First-principles data

## SnSiGe2 (Pm), +2% uniaxial strain along [010], other dimensions held
GGA-PBEsol results
lowest optical phonon at the zone centre (negative if imaginary): 44.96 cm⁻¹

## Ba2SrCaS4 (Cmmm)
GGA-PBEsol results
mean electronic relative permittivity: 5.034
long-wavelength refractive index (mean over directions): 2.244

## LuLaO2 (R-3m)
SevenNet-l3i5 (machine-learned potential) results
elastic constant C44: 31.53 GPa
Poisson's ratio (Hill average): 0.315
longitudinal speed of sound in a polycrystal: 4.300 km/s
transverse speed of sound in a polycrystal: 2.236 km/s
elastic Debye temperature: 300.0 K

## MgHg3O4 (I4/mmm)
TASK results
density of states within about 0.2 eV of the Fermi level: 0.073 states/eV per atom

## CsY2TlSe4 (P-6m2)
GGA-PBEsol results
calculated band gap: 1.35 eV

## VMo2N3 (R32)
vdW-DF-cx results
density of states within about 0.4 eV of the Fermi level: 0.525 states/eV per atom

## KCdP (P4/nmm)
GGA-PBEsol results
lowest optical phonon at the zone centre (negative if imaginary): 90.51 cm⁻¹

## Cd2AsI (I-42d), P = 2 GPa
GGA-PBEsol results
volume: 31.2 Å³/atom